Calculations on BaIrSb in #198 with r2SCAN+rVV10 yield a density of states at the Fermi level of 0.23 per eV per atom.
Calculations on TlSrUBr6 in P-31c with r2SCAN+U yield a U-site μ_spin magnitude (incl. SOC) of 2.68 μB and a total spin magnetic moment with spin-orbit coupling of 2.90 μB per formula unit.
With r²SCAN, we obtain for V6WGe in #38 an interband ε2 at 0.5 eV of 72, an interband ε2 at 0.75 eV of 62, an interband ε2 at 1 eV of 57, an interband ε2 at 1.25 eV of 46, an interband ε2 at 1.5 eV of 33 and an interband ε2 at 2 eV of 24.
With r²SCAN, we obtain for CeCo2P2 in #139 a centroid of the occupied P 3p PDOS (EF = 0) of -4.86 eV.
Calculations on monoclinic double perovskite Sr2HoNbO6 with GW (G0W0@r2SCAN) (remark: 4f levels left out) yield a computed VBM–CBM gap of 5.43 eV.
Calculations on Heusler ErCu2In with r²SCAN yield a reflectivity for light of wavelength 450 nm of 41 %, a reflectivity for light of wavelength 550 nm of 53 %, a reflectivity for light of wavelength 633 nm of 49 % and a reflectivity for light of wavelength 650 nm of 50 %.
With r²SCAN, we obtain for La12ZnSn3 in #123 an average QTAIM atomic volume of La of 29.2 Å3, an average QTAIM atomic volume of Zn of 33.2 Å3 and an average QTAIM atomic volume of Sn of 41.5 Å3.
Calculations on Na4Co3PaO8 in C2/m with r2SCAN+U yield an effective mass of electrons of 17.00 mₑ.
With r2SCAN shifted to the HSE06 gap, we obtain for BiRuSbO6 in P-31c a long-wavelength refractive index of 2.60, an optical permittivity ε_opt of 6.75, a refractive index at 589 nm of 2.29, a birefringence Δn at long wavelengths of 0.362, a birefringence at 589 nm of 0.219 and a direct-transition absorption onset at α = 1 × 10⁴ cm⁻¹ of 1.77 eV.
With r²SCAN, we obtain for SrNi4Si4 in #137 an abs(CQ) for Ni of 5.32 MHz, a highest-frequency Ni NQR line of 2.66 MHz, an electric field gradient (EFG) Vzz at silicon nuclei of -3.10 ×10²¹ V/m² and a ηQ(Si) of 0.27.
With r2SCAN+rVV10, we obtain for CeAuBi2 in #129 a computed VBM–CBM gap of 0.00 eV.
Calculations on ordered Zr3In0.5Al0.5 in #200 with r²SCAN yield a Zr 4d orbital occupancy per atom of 3.1, a centroid of the occupied Zr 4d PDOS (EF = 0) of -1.47 eV, an In 5s orbital occupancy per atom of 1.1, a centroid of the occupied In 5s PDOS (EF = 0) of -6.39 eV, an In 5p orbital occupancy per atom of 2.5 and a centroid of the occupied In 5p PDOS (EF = 0) of -2.33 eV.
With r²SCAN, we obtain for CaP3 in C2/m an elastic stiffness constant C44 of 35.1 GPa, an elastic stiffness constant C55 of 31.5 GPa, an elastic stiffness constant C66 of 21.1 GPa, an elastic stiffness constant C15 of -13.1 GPa, an elastic stiffness constant C25 of -2.3 GPa and an elastic stiffness constant C35 of 3.8 GPa.
With r²SCAN, we obtain for TiPtP in #189 an average interband contribution to Im(ε) in the 800–2500 nm range of 30.
With r2SCAN+rVV10, we obtain for KAgSn2Br6 in #1 an average QTAIM atomic volume of K of 22.0 Å3, an average QTAIM atomic volume of Ag of 21.5 Å3, an average QTAIM atomic volume of Sn of 26.1 Å3 and an average QTAIM atomic volume of Br of 36.6 Å3.
With HSE, we obtain for CsCoMnCl6 in #5 a computed lowest direct bandgap of 1.66 eV.
With r2SCAN+rVV10, we obtain for PdVSe4 in #8 a magnetic moment per atom of 0.17 μB/atom.
Calculations on BaRh5As2 in #71 with r²SCAN yield an As 4p orbital occupancy per atom of 3.4 and a centroid of the occupied As 4p PDOS (EF = 0) of -4.92 eV.
Calculations on Li4TbHo3Te8 in R-3m with r2SCAN+rVV10 shifted to the HSE06 gap yield a long-wavelength refractive index of 2.77, an optical permittivity ε_opt of 7.69, a refractive index at 589 nm of 3.16, a birefringence Δn at long wavelengths of 0.136, a birefringence at 589 nm of 0.270 and a direct-transition absorption onset at α = 1 × 10⁴ cm⁻¹ of 2.80 eV.
With r²SCAN, we obtain for Sr6Ga3O in Cmc21 a cell volume per atom of 34.9 A^3/atom.
Calculations on Ca3Rh3Si2 in #62 with r²SCAN yield a nearest-neighbour bond length d(Rh–Si) of 2.37 Å and a nearest-neighbour bond length d(Ca–Rh) of 2.80 Å.
With r2SCAN+rVV10, we obtain for CsRb4CuO2Se in P4/mmm an abs(CQ) for Rb of 39.2 MHz, a highest-frequency Rb NQR line of 19.6 MHz, an electric field gradient (EFG) Vzz at copper nuclei of -9.97 ×10²¹ V/m², a ηQ(Cu) of 0.00, an abs(CQ) for Cu of 53.1 MHz and a highest-frequency Cu NQR line of 26.5 MHz.
Calculations on Mn2FeInC in #123 with r²SCAN (remark: metallic, and in good metals electrons carry most of the heat) yield a bulk/shear modulus ratio of 1.71, a longitudinal sound velocity of 5.57 km s⁻¹, a transverse speed of sound of 3.19 km s⁻¹, an average sound velocity of 3.54 km s⁻¹, a Debye temperature of 448 K and a theoretical minimum κL of 1.2 W m-1 K-1.
Calculations on Ba3HoRu2O9 in #194 with r²SCAN yield an effective hole mass parallel to the ab plane of 3.0 mₑ.